Measurements on V (Im-3m) find a cohesive energy of 515 kJ/mol, or 5.34 eV per atom. Within r²SCAN+rVV10, V (#229) is found to have a cohesive energy of 4.91 eV/atom.